DFT results

When OH adsorbed on Mo(321) precovered with 2.7 CH2CHCH2 per nm² (1.11 nm² cell) is calculated with rev-vdW-DF2, the smallest bond length between O of the adsorbate and Mo of the surface is 2.12 Å and the d_O–H of the adsorbed species is 0.97 Å.